First-principles data

Q: What does BEEF-vdW give for the point defect H_i in La3 Li3 Pd2 Ru1 [P-62m]?
A: The binding energy of one added H atom is 0.48 eV, the volume that one added H atom takes up is 3.3 Å³ and the change of the cell's net moment with one H atom added is 0.00 μB.

Q: What does r²SCAN give for the neutral point defect Vac_Be in Be3 O4 Sr1 [P-62c]?
A: The change of the net moment by a vacancy is 2 μB.

Q: What does r²SCAN give for the (001) ordered RuGe0.5Si0.5 surface [Pmma]?
A: The surface energy is 0.99 J/m2.

Task: estimate the r²SCAN+U+rVV10 result for the (0001) C1 Fe1 O6 Se1 Tl1 surface [R3].
Answer: surface energy 0.37 J/m2

Q: What does PBE0 give for Bi3 Cl10 O10 Y7 [Pm]?
A: The calculated least direct gap is 5.56 eV and the density is 4.99 g/cm³.

Q: What does HSE06 give for Ir1 O3 Y1 [Pnma]?
A: The formation energy is -2.19 eV/atom.

Q: What does r²SCAN give for As1 Hf1 Ni1 [P6_3/mmc]?
A: The volume is 16.1 Å³/atom.

Task: estimate the HSE06 with spin-orbit coupling where it matters, at 300 K result for luzonite-type In0.25Ga0.75N.
Answer: density-of-states mass of the holes in HSE06 2.80 mₑ

Q: What does r²SCAN give for the (20-21) N3 Ta1 Ti2 surface [P6_3/mmc]?
A: The surface energy is 2.27 J/m2.

Q: What does r²SCAN give for Pr12N7F2 [C2/m]?
A: The formation energy is -1.57 eV/atom.

Q: What does RPBE give for the (10-10) C14 MgCo2 surface [P6_3/mmc]?
A: The adsorption energy of whole N2 in RPBE is -0.50 eV.

Task: estimate the r²SCAN result for K1 S12 Zr14 [Cmmm].
Answer: bulk modulus 75 GPa

Q: What does r²SCAN give for Ni2 O12 Th7 [Cmmm] (remark: the magnetic order is undecided)?
A: The largest atomic moment is 0.14 μB, the magnetisation is 0.00 T, the size of the spin polarisation at Fermi level is 0.00 % and the lead of parallel spins over the best other order is -1 meV per magnetic atom.

Task: estimate the DD-RSH-CAM result for Al12 C5 S8 [I-4].
Answer: calculated excess of the least direct gap over the band gap by DD-RSH-CAM 0.11 eV

Q: What does r²SCAN+rVV10 give for ordered Mg0.5Zn8.5P2Se2S4 [P-42m]?
A: The net magnetic moment is 0.00 μB/atom.

Task: estimate the RPBE result for the (111) face-centered cubic nickel surface.
Answer: adsorption energy of C by RPBE 2.31 eV, adsorption energy of CH3 by RPBE 0.87 eV and adsorption energy of C less that of CH3 by RPBE 1.45 eV